Compound & System & Functional & Remark & Result \\
\hline
alpha-cristobalite SiO2 (101) surface, single silanol coverage 4.9 /nm² & reaction O-H* + VO(OiPr)3 → O-V(OH)(OiPr)3* (addition across a double bond), 1.63 nm² supercell & rev-vdW-DF2//r²SCAN+rVV10 & not checked against measurements & transition-state energy relative to the adsorbed state 1.07 eV; transition-state energy relative to the separated reactants -0.14 eV; barrier for the reverse reaction 0.39 eV; overall activation energy, largest rise from any state to a later one 1.07 eV \\
β-Si3N4(0001) with 6.0 NH2 and 6.0 NH per nm² & reaction Al-N-H* + SiH2I2 → Al-N-SiH2I* + HI (next cycle's ligand exchange; following N-H* + AlMe3 → N-AlMe2* + CH4 and then N-AlMe2* + NH3 → N-AlMe(NH2)* + CH4 and then N-AlMe(NH2)* + NH3 → N-Al(NH2)2* + CH4; the grafted Al is bonded to one N and two NH2 of the surface), 1.50 nm² cell & r²SCAN+rVV10 & this method missed its lab check on barriers; a barrierless path may exist; a higher saddle may lie on the way; the saddle covers only a later part of the step & transition-state energy above the adsorbed reactants 0.67 eV; transition-state energy relative to the separated reactants -1.02 eV; effective activation barrier E_eff (maximum height of any state above any preceding state, desorption included) 1.44 eV \\
Si(100)-(2×1), with one H on each dimer atom & reaction Si-H* + PCl3 → Si-PCl2* + HCl (ligand exchange on a hydrogen-ended surface), 1.18 nm² cell & HSE06-D3(BJ)//r²SCAN+rVV10 with a ωB97M-V cluster correction & not checked against measurements; a lower path may exist & transition-state energy above the adsorbed reactants 2.39 eV; transition-state energy relative to the separated reactants 1.98 eV; transition-state energy relative to the adsorbed products 2.42 eV; effective activation barrier E_eff (maximum height of any state above any preceding state, desorption included) 2.39 eV \\